Computed values

formula  symmetry  system  theory  remark  result
Al₂As₃Ga₂P  R3m  on the lattice of In2Al2PAs3  GGA-PBEsol  -  lowest Γ-point phonon frequency excluding acoustic modes (imaginary reported as negative) 56.28 cm⁻¹
AgCu₃MgSc  R3m  -  HSE06  -  lowest Γ-point phonon frequency excluding acoustic modes (imaginary reported as negative) 74.40 cm⁻¹
Cs2RuBr6  Fm-3m  -  r²SCAN  doubtful: the run may have ended in a false, metastable or unconverged electronic or spin state  lowest Γ-point phonon frequency excluding acoustic modes (imaginary reported as negative) -155.1 cm⁻¹
Al₃As₃BiGa  R3m  -  PET-OMAD-S (machine-learned potential)  -  lowest Γ-point phonon frequency excluding acoustic modes (imaginary reported as negative) 53.08 cm⁻¹; mean phonon thermal conductivity κph at a temperature of 300 K 15.60 W/m·K; lattice thermal conductivity perpendicular to the c axis at 300 K 15.10 W/m·K; c-axis κ_lat at 300 K 16.59 W/m·K; isotopically pure lattice thermal conductivity κ_pure at 300 K, averaged over x, y and z 15.66 W/m·K